Calculated properties

| compound | system | method | remark | result |
|---|---|---|---|---|
| FeF₃(011̄2) at its fivefold site | reaction Fe* + F* + Sn(acac)2(g) → Fe(acac)* + SnF(acac)(g) at a top Fe atom (originally bonded to 5 F), periodic surface cell, 1.33 nm² in area | HSE06-D3(BJ)//r2SCAN+rVV10 | not checked against measurements | reaction energy of the ligand uptake step -0.97 eV |
| rock salt MgO | complex formed by N substituting for O and B substituting for Mg, charge 0, Cs symmetry, atom: the defect's N, with 1 B, 5 Mg and 2 O as neighbours | r2SCAN meta-GGA | - | Einstein frequency along the stiffest axis (all other atoms fixed) 882 cm⁻¹; Einstein wavenumber along the intermediate principal axis (all other atoms fixed) 590 cm⁻¹; lowest principal Einstein frequency of the atom with the rest of the lattice held fixed 523 cm⁻¹ |
| extra cobalt atom in phosphosilicate glass with a 1:8 P-to-Si ratio | q = -1, midgap Fermi level, mean over the most stable site in each supercell | PBEsol on r2SCAN geometries | not checked against measurements; the glass is a bond-switching model | solution energy referenced to bulk Co 4.49 eV; insertion energy relative to an isolated Co atom -1.33 eV |
| zinc blende GaP | Ir substituting for Ga | G0W0@r2SCAN + r2SCAN relaxation energies | spin-orbit coupling matters here, and is left out; less sure for a partly filled d or f shell; a charge may not be stable; not converged with the cell's size; not checked against measurements | (+2/+1) thermodynamic transition level above the valence band edge 0.20 eV |